Calculated properties

LC-ωPBE-D3(BJ)/SMD//B3LYP-D4 with no outer waters run on [Hf(H3SiO4)(OH)(H2O)5]²⁺(aq) + H4SiO4(aq) ⇌ [Hf(H3SiO4)2(H2O)6]²⁺(aq), ligand, in any protonation state: silicate (remark: not checked against measurements, and ωB97M-V/SMD's mean absolute error on binding constants is 9.3 log units) finished: decadic logarithm of Keq at 25 °C = 0.6
r2SCAN-D4/SMD//B3LYP-D4 with 12 explicit outer waters run on reaction of [Zr(OH)4(H2O)2] with C6H9N3O2 in water to give [Zr(C6H8N3O2)(OH)3(H2O)] and 2 H2O, ligand, in any protonation state: L-histidinate (remark: not checked against measurements, and ωB97M-V/SMD's mean absolute error on binding constants is 2.5 log units) finished: decadic logarithm of Keq at 25 °C = 1.7
ωB97M-V/SMD//B3LYP-D4 with no outer waters run on ligand-exchange equilibrium [TiO(H2O)5]²⁺ + C7H6O3 ⇌ [Ti(C7H5O3)(OH)(H2O)3]²⁺ + 2 H2O in water, ligand, in any protonation state: salicylate (remark: not checked against measurements, and ωB97M-V/SMD's mean absolute error on binding constants is 9.3 log units) finished: decadic logarithm of Keq at 25 °C = -0.9, standard Gibbs energy of reaction (ΔrG°) at 25 °C = 4.9 kJ/mol
PBE0-D3(BJ)/SMD//B3LYP-D4 with 12 explicit outer waters run on the aqueous equilibrium [Sn(OH)6]²⁻ + C2H5NO2 ⇌ [Sn(C2H4NO2)(OH)5]²⁻ + H2O, ligand, in any protonation state: glycinate (remark: not checked against measurements, and ωB97M-V/SMD's mean absolute error on binding constants is 2.5 log units) finished: decadic logarithm of Keq at 25 °C = 0.4